Simulation summary

Crystal & Space group & System & Functional & Result \\
\hline
BiRuSe & P21/c & Se vacancy & HSE06 & (0/+) level relative to the valence band maximum 0.37 eV; (0/+) level's depth below the conduction band minimum 0.57 eV; (−/0) level relative to the valence band maximum 0.38 eV; (−/0) level's depth below the conduction band minimum 0.57 eV \\
PuNCl & R-3m & - & r2SCAN+rVV10 & Cl quadrupolar coupling magnitude 4.95 MHz; frequency of the uppermost Cl NQR line 2.50 MHz \\
TlFeO3 & Pnma & - & r2SCAN + spin-orbit coupling & orbital contribution to the Fe magnetic moment with spins oriented along the c axis 0.017 μB; orbital contribution to the Fe magnetic moment with spins oriented along the a axis 0.017 μB \\
monoclinic MnNbVO$_6$ & No. 8 & - & r2SCAN + spin-orbit coupling & magnetic anisotropy constant K 0.0094 MJ/m³; magnetocrystalline anisotropy energy 0.0063 meV per magnetic atom \\
HfCoNiPt & Pmmm & - & r2SCAN + spin-orbit coupling & Co orbital moment for magnetization along the b axis 0.015 μB; orbital contribution to the Hf magnetic moment with spins oriented along the c axis -0.013 μB \\
CsYFeS3 & P21/m & - & r2SCAN+rVV10 shifted to the HSE06 gap & refractive index at 589 nm for light polarized at 27° to a 2.03; principal refractive index at 589 nm (47° from b) 2.28; principal refractive index at 589 nm (43° from b) 2.95 \\
orthorhombic La$_4$ZnN$_2$ & No. 63 & - & r²SCAN & ΔH$_f$ -0.91 eV/atom \\
monoclinic Ti$_3$Ta$_2$Co$_2$ & No. 12 & - & r²SCAN & mean spins by Hirshfeld partitioning (Co) 0.53 μB \\
Sr2NpS4 & Pbam & - & r2SCAN+rVV10 & total magnetic moment per atom 0.00 μB per atom \\
trigonal Ac$_3$NiGa$_2$O$_9$ & No. 164 & - & HSE06 & highest Ni on-site moment magnitude within atom-centered spheres 1.10 μB \\
tetragonal Tl$_4$TeSe$_5$ & No. 87 & - & r2SCAN+rVV10 & hull distance 41 meV/atom \\
Ba2EuBiO6 & P-1 & - & r²SCAN & total magnetic moment per atom 0.00 μB per atom \\